Calculated properties

Calculations on H2 adsorbed on the Ir(111) surface with 1.9 preadsorbed acetylacetonate ligands per nm² (1.61 nm² cell, acac: acetylacetonate) with rev-vdW-DF2 (remark: an adsorbed state may be short-lived) yield a net Bader charge of the adsorbate of -0.01 e, a change in surface work function after adsorption of 0.00 eV and a highest unscaled harmonic adsorbate frequency ω_max of 4212 cm-1. With r2SCAN, we obtain for an O atom (bonded to 1 Ga and 2 Zn; to 1 In, 1 Ga and 2 Zn without the defect; 2.70 Å from the defect) at interstitial H (charge -1; as a hydroxyl; nearest metals Ga at 2.5 Å, Ga at 2.6 Å, Zn at 2.6 Å, Ga at 2.8 Å and Zn at 2.9 Å) in amorphous InGaZnO4 (cooled at 270 K/ps) (remark: such values missed their lab check; a learned potential made the glass; it may ionize in a larger cell; metals trap two of the electrons, and in HSE06 such forms are almost never as stable as charge +1) a ¹⁷O quadrupole coupling constant (C_Q) of -3.36 MHz and an asymmetry parameter of the nuclear quadrupole interaction of 0.89. Calculations on the tetragonal P42/nmc phase of HfO2 with Al (6.25% of cation sites) and Sc (6.25% of cation sites), charge-balanced by vacancies on 3.12% of the O sublattice (cell and ions relaxed to zero stress, single Hf28Al2Sc2O62 SQS cell) with r²SCAN+rVV10 (remark: the tetragonal cell is distorted, and is tetragonal only on average) yield a Born effective charge Z* of Al (average) of 3.09 e, a Born effective charge Z* of Hf (average) of 5.16 e, a Born effective charge Z* of Sc (average) of 3.90 e and a Born effective charge Z* of O (average) of -2.56 e. Calculations on a missing Cu atom in monoclinic AlCu (C2/m) (unit cell angle β = 125°) with PBEsol (remark: the same calculation in r2SCAN missed its lab check on diffusion in compounds; the path runs obliquely to this direction) yield an activation energy for migration along [001] of 1.33 eV and an activation energy for diffusion along c (formation + migration), stoichiometric crystal at 300 °C of 1.71 eV. Calculations on H⁻ production by DEA to gas-phase CH2Cl with CHCl as the neutral fragment with ωB97M-V//ωB97X-D3(BJ) (remark: not checked against measurements; a ground state's spin is unsure) yield a minimum energy thermochemically required for the reaction at 0 K of 3.53 eV. Calculations on a two-atom system of uncharged B and Tc in free space (lowest-energy electronic solution found, vs. two non-interacting atoms) with scalar-relativistic Hartree-Fock (remark: not checked against measurements) yield an interaction energy at a separation of 0.4 Å of 875.1 eV, an interaction energy at a separation of 0.45 Å of 631.9 eV, an interaction energy at a separation of 0.5 Å of 468.1 eV, an interaction energy at a separation of 0.6 Å of 271.5 eV, an interaction energy at a separation of 0.7 Å of 161.8 eV and an interaction energy at a separation of 0.8 Å of 96.55 eV. With r²SCAN-D4/SMD//B3LYP-D4, we obtain for Si-F bond cleavage in Si(SiH3)3-F (cluster model of halogen-etched Si) by aqueous OH⁻ (with 3 extra explicit water molecules and 1 M etchant, via an associative route) (remark: this method missed its lab check) a Gibbs free energy of the reactant complex relative to the separated reactants at 25 °C of 21.9 kJ mol⁻¹, a G(adduct intermediate) − G(separated reactants) at 25 °C of -9.3 kJ mol⁻¹, a G(TS2) − G(separated reactants) for the Si–F bond-breaking step at 25 °C of -2.7 kJ mol⁻¹ and a G_rel of the product complex (25 °C, reference: infinitely separated reactants) of -36.5 kJ mol⁻¹. With B3LYP-D4/C-PCM, we obtain for the fifth transition state in the aqueous cleavage of the Si-N bond of SiF3-NHSiH3 (a cluster model of silicon nitride) by water (helped by ethylenediamine) (3 further explicit waters, etchant at 1 mol/L, associative path; at this point: Si-N breaks) a silicon–nitrogen separation along the bond to the leaving group of 2.355 Å and an unsigned wavenumber of the imaginary mode of 146 cm-1.